- AgCdKS2 (P2/c): OFR2 electron effective mass 0.46 electron masses
- C8H7SbO2 (P21): rVV10 electron effective mass 2.13 electron masses
- AgBaPSe4 (I-4), using the BaAgPS4 cell parameters: BLYP electron effective mass 2.40 electron masses
- Hf2LiO6Sc (R3): N12-SX electron effective mass 1.58 electron masses
- Li2CdSiS2Se2 (Cc), +1.5% biaxial strain in the (001) plane: DFT (r2SCAN) electron effective mass 0.25 electron masses
- BeCd4MgSe6 (P3m1): DFT-PBEsol electron effective mass 0.09 electron masses
- SO2Cl2 (Fdd2), at 4 GPa: rev-vdW-DF2 (remark: doubtful: it relaxed to a cell whose proportions differ from the given one's by over 8%) electron effective mass 1.03 electron masses
- BaCaO6Sn2 (P4/mmm): DFT (r2SCAN) electron effective mass 0.22 electron masses
- wurtzite beryllium selenide (P63mc): DFT-PBEsol electron effective mass 0.39 electron masses
- CsAlAsH (P3m1), +0.8% biaxial strain in the (0001) plane: DFT (LDA) electron effective mass 0.18 electron masses
- C9H6CrO3 ((benzene)tricarbonylchromium) (P21/m), P = 2 GPa: r²SCAN+rVV10 electron effective mass 2.14 electron masses
- Al2Ga3P4Sb (R3m): DFT (r2SCAN) (remark: doubtful) electron effective mass 0.36 electron masses
- Hf2SSe5Sn (P3m1), +1% biaxial strain parallel to (0001): rev-vdW-DF2 electron effective mass 0.44 electron masses
- O6SeY2 (I-42m), -3% biaxial strain parallel to (110): DFT (LDA) electron effective mass 0.68 electron masses
- CdCl6CsSc (P312): hybrid DFT (HSE06) (remark: doubtful) electron effective mass 1.31 electron masses
- β-silicon nitride: DFT (LDA) electron effective mass 0.49 electron masses; vs lab value: Si3N4 (amorphous): electron mass 0.5 m_e (film, approximate value)
- C2O6SrZn (R-3): PBEsol+D3 electron effective mass 1.03 electron masses
- Cu4MnS7Si2 (C2): DFT (r2SCAN) electron effective mass 1.62 electron masses
- Cu2S3Zr (Cc): DFT (r2SCAN) electron effective mass 0.80 electron masses
- HgLiPtV (F-43m): HSE12+SOC electron effective mass 2.54 electron masses
- pyrochlore lanthanum stannate, -3% uniaxial strain parallel to [001]: DFT (r2SCAN) electron effective mass 0.36 electron masses
- Ge2In2S5 (P-3m1): rev-vdW-DF2 (remark: doubtful) electron effective mass 0.29 electron masses
- AlKO6PbSn (R3): DFT-PBEsol (remark: doubtful: the gap is so narrow that the bands may be inverted) electron effective mass 0.28 electron masses
- BeMnS2 (I-42d): DFT (LDA) (remark: doubtful) electron effective mass 2.86 electron masses